Computed values

rhombohedral Cd2HfZrO6 (cadmium hafnium zirconium oxide) [R3]
functional: WC
remark: doubtful: it includes the strain energy of another functional's geometry
formation energy referenced to the R32 phases of CdZrO3 and CdHfO3: 0.007 meV/atom